First-principles data

Crystal  Symmetry  Case  Functional  Remark  Result
Hf$_{16}$NiAg$_8$Te$_7$(001) surface  #99  slab: large  r²SCAN  -  H adsorption energy (r2SCAN) -0.46 eV; Cl adsorption energy (r2SCAN) -1.79 eV; difference in adsorption energies (H minus Cl) at the r²SCAN level 1.33 eV
TiWPd6  P4/mmm  (112) surface, slab: large  r²SCAN  -  H adsorption energy (r2SCAN) -0.70 eV; N adsorption energy (r2SCAN) -1.25 eV; difference in adsorption energies (H minus N) at the r²SCAN level 0.56 eV
NiIrSi  #216  -  r²SCAN  −0.92 eV on another face  H adsorption energy (r2SCAN) -0.56 eV
TaMoBC(010) surface  #63  -  r²SCAN  -  H adsorption energy (r2SCAN) -0.24 eV; DFT-r2SCAN CH$_3$ adsorption energy 0.38 eV; r²SCAN adsorption energy difference ΔE_H − ΔE_CH$_3$ -0.62 eV
Zr$_2$Ta$_4$Al$_7$(0001) surface  #166  slab: large  r²SCAN  -  H adsorption energy (r2SCAN) -0.47 eV
Cu$_4$ZnAl(113) surface  #129  -  r²SCAN  -  H adsorption energy (r2SCAN) -0.35 eV; DFT-r2SCAN CH$_3$ adsorption energy 0.89 eV; r²SCAN adsorption energy difference ΔE_H − ΔE_CH$_3$ -1.24 eV
Nb$_3$Se$_4$(10$\bar{1}$0) surface  #176  slab: large  r²SCAN  -  H adsorption energy (r2SCAN) -1.00 eV
NbIr4Zn3  C2/m  (010) surface  r²SCAN  -  H adsorption energy (r2SCAN) -0.81 eV
Ni$_4$Ga$_2$Ge$_5$(0001) surface  #160  slab: large  r²SCAN  -  H adsorption energy (r2SCAN) -0.08 eV; DFT-r2SCAN CO adsorption energy -0.89 eV; r²SCAN adsorption energy difference ΔE_H − ΔE_CO 0.81 eV
Na$_2$InCr$_2$S$_6$(001) surface  #12  slab: large  r²SCAN  -  H adsorption energy (r2SCAN) -0.48 eV; DFT-r2SCAN OH adsorption energy 0.50 eV; r²SCAN adsorption energy difference ΔE_H − ΔE_OH -0.98 eV
Ta$_{14}$W$_6$AsS$_{39}$(10$\bar{1}$) surface  #6  slab: large  r²SCAN  -  H adsorption energy (r2SCAN) -0.99 eV
Pd$_6$B  #70  -  r²SCAN  -  H adsorption energy (r2SCAN) -0.56 eV
Ta$_5$Cr$_2$C$_5$(001) surface  #139  slab: large  r²SCAN  -  H adsorption energy (r2SCAN) -0.14 eV
W$_2$MoGaSi$_5$(001) surface  #5  slab: large  r²SCAN  -  H adsorption energy (r2SCAN) -0.47 eV
ordered Hf$_{0.5}$Ti$_{0.5}$C(10$\bar{1}$4) surface  #166  -  r²SCAN  -  H adsorption energy (r2SCAN) -0.63 eV; DFT-r2SCAN NH$_2$ adsorption energy 0.00 eV; r²SCAN adsorption energy difference ΔE_H − ΔE_NH$_2$ -0.63 eV
NiAu$_2$Pb$_6$(10$\bar{1}$0) surface  #189  slab: large  r²SCAN  -  H adsorption energy (r2SCAN) 0.09 eV; DFT-r2SCAN CO adsorption energy -0.67 eV; r²SCAN adsorption energy difference ΔE_H − ΔE_CO 0.77 eV
Ni2Pt7Zn7Ga2  Cmmm  (331) surface, slab: large  r²SCAN  -  H adsorption energy (r2SCAN) -0.45 eV; S adsorption energy (r2SCAN) -1.51 eV; difference in adsorption energies (H minus S) at the r²SCAN level 1.06 eV
Pt$_2$Ag(0001) surface  #164  slab: large  r²SCAN  -  H adsorption energy (r2SCAN) -0.57 eV; DFT-r2SCAN OOH adsorption energy 4.27 eV; r²SCAN adsorption energy difference ΔE_H − ΔE_OOH -4.83 eV
Pd$_2$B(110) surface  #58  slab: large  r²SCAN  -  H adsorption energy (r2SCAN) -0.36 eV; S adsorption energy (r2SCAN) -0.98 eV; difference in adsorption energies (H minus S) at the r²SCAN level 0.62 eV
Ni$_3$ZnGaAl  #99  -  r²SCAN  -  H adsorption energy (r2SCAN) -0.60 eV; DFT-r2SCAN CH$_3$ adsorption energy 0.72 eV; r²SCAN adsorption energy difference ΔE_H − ΔE_CH$_3$ -1.32 eV
Li$_3$Cu$_4$Te$_4$(001) surface  #99  slab: large  r²SCAN  -  H adsorption energy (r2SCAN) 0.33 eV
CoTe$_3$(001) surface  #58  slab: large  r²SCAN  -  H adsorption energy (r2SCAN) 0.01 eV; S adsorption energy (r2SCAN) -0.04 eV; difference in adsorption energies (H minus S) at the r²SCAN level 0.05 eV
Zr5CuHg4  P4/n  (001) surface, slab: large  r²SCAN  -  H adsorption energy (r2SCAN) -0.19 eV; DFT-r2SCAN OH adsorption energy -0.18 eV; r²SCAN adsorption energy difference ΔE_H − ΔE_OH -0.02 eV
MgZr$_2$Ta$_3$C$_6$(131) surface  #12  -  r²SCAN  -  H adsorption energy (r2SCAN) -0.53 eV; S adsorption energy (r2SCAN) -1.42 eV; difference in adsorption energies (H minus S) at the r²SCAN level 0.90 eV
IrAuGa(001) surface  #99  slab: large  r²SCAN  -  H adsorption energy (r2SCAN) -0.08 eV; O adsorption energy (r2SCAN) 0.99 eV; difference in adsorption energies (H minus O) at the r²SCAN level -1.08 eV
Cu3Ga  P63/mmc  slab: large  r²SCAN  -  H adsorption energy (r2SCAN) -0.27 eV; S adsorption energy (r2SCAN) -1.02 eV; difference in adsorption energies (H minus S) at the r²SCAN level 0.75 eV
BaNiPdGe$_2$(001) surface  #119  slab: large  r²SCAN  -  H adsorption energy (r2SCAN) 0.06 eV
Ti$_6$O$_7$N$_3$(110) surface  #8  slab: large  r²SCAN  -  H adsorption energy (r2SCAN) -0.51 eV
CoNi$_3$Si$_4$(012) surface  #11  -  r²SCAN  -  H adsorption energy (r2SCAN) -0.73 eV; DFT-r2SCAN CO adsorption energy -1.46 eV; r²SCAN adsorption energy difference ΔE_H − ΔE_CO 0.73 eV
BaTi8NbGa26AlO5  I4mm  (001) surface  r²SCAN  -  H adsorption energy (r2SCAN) 0.02 eV; DFT-r2SCAN OH adsorption energy -0.49 eV; r²SCAN adsorption energy difference ΔE_H − ΔE_OH 0.51 eV
Ta4Si5As3  P4mm  (001) surface, slab: large  r²SCAN  -  H adsorption energy (r2SCAN) -0.49 eV; S adsorption energy (r2SCAN) -1.37 eV; difference in adsorption energies (H minus S) at the r²SCAN level 0.88 eV
BaPdAs(110) surface  #198  slab: large  r²SCAN  -  H adsorption energy (r2SCAN) -0.39 eV; DFT-r2SCAN CO adsorption energy -1.49 eV; r²SCAN adsorption energy difference ΔE_H − ΔE_CO 1.10 eV